Calculations on Co at the Σ5 (210)[001] symmetric tilt grain boundary in fcc Rh (substituting for Rh 3.7 Å from the boundary plane, one solute atom per 0.81 nm²) with r²SCAN (remark: this method missed its lab check) yield an E_seg vs. substitutional solute in bulk Rh (E_seg < 0: segregation favored) of -0.08 eV.

With RPBE, we obtain for interfacial Co in the Rh(111)/Ti-TiN(111) coincidence interface (Ti-terminated TiN) (one impurity atom per 1.00 nm², near-coincidence match of 16:13 surface cells, in-plane rotation 13.9°, misfit accommodated by straining TiN -0.4% and -0.4%) (remark: not checked against measurements; an idealized interface, with no sites tried inside the TiN) a minimum segregation energy over all sites, relative to a substitutional site in bulk Rh (negative if bound) of -0.04 eV.

With r²SCAN, we obtain for Mg segregant at the O-terminated Rh(111)/SiO2(0001) coincidence interface (SiO2 as α-quartz) (most open Rh site substituted (one solute per 0.81 nm²), 13:4 commensurate cells, misorientation 13.9°, SiO2 strains -1.5% and -1.5%) (remark: not checked against measurements; an idealized interface, with no sites tried inside the SiO2; a lower, rearranged form isn't counted; the solute relaxes over 1 Å off that site) an E_seg vs. substitutional solute in bulk Rh (E_seg < 0: segregation favored) of -1.70 eV.